First-principles data

Q: What does DFT-r2SCAN give for Pa3Te (Pm-3m)?
A: The magnetic moment per atom is 0.00 Bohr magnetons per atom.

Q: What does DFT-PBEsol give for LiGe (I41/a)?
A: The formation energy is -0.30 eV/atom.

Task: estimate the rev-vdW-DF2 result for InTeI (Cmc21).
Answer: formation energy -0.39 eV/atom

Task: estimate the a learned potential, at 300 K with vibrations, on a structure that the potential relaxed and DFT didn't result for LuYSnC (P63mc).
Answer: MLIP atomic volume at 300 K with phonon contributions 21.41 Å³/atom

Q: What does DFT-r2SCAN give for Na2B2O3(OH)2 (C2)?
A: The magnetic moment per atom is 0.00 Bohr magnetons per atom.

Q: What does r2SCAN with spin-orbit coupling give for PbSnTe2 (R-3m)?
A: The E_inv (r2SCAN, negative for inverted bands) is 0.02 eV.

Q: What does DFT-r2SCAN give for ZrY3Te4 (Pm-3m)?
A: The formation energy is -1.29 eV/atom.

Q: What does DFT-PBEsol give for Pb3Zr5Te (P63/mcm)?
A: The mass per unit volume is 9.86 g/cm^3 and the Fermi-level density of states is 0.34 per eV per atom.

Task: estimate the DFT-r2SCAN result for SnGa5Sm3O14 (P3).
Answer: mass per unit volume 6.51 g/cm^3 and formation energy with respect to competing phases 41 meV/atom

Task: estimate the vdW-DF-cx result for InCsBr2 (P4/mmm).
Answer: mass per unit volume 4.98 g/cm^3

Q: What does r2SCAN+rVV10 give for LuRhC2 (Amm2)?
A: The formation energy is -0.40 eV/atom.

Q: What does DFT-r2SCAN give for BiDyRa2O6 (Fm-3m) (temperature: 300)?
A: The κL along the highest-κ direction at 300 K (r2SCAN, BTE) is 4.10 W/(m K), the mean κ_lat at 300 K with no phonon–isotope scattering (r2SCAN phonon BTE) is 4.11 W/(m K), the four-phonon scattering rate of heat-carrying phonons normalized to their total rate at 300 K (Boltzmann equation, r2SCAN functional) is 17 % and the Λ50 at 300 K (phonon BTE, r2SCAN) is 10.1 nm.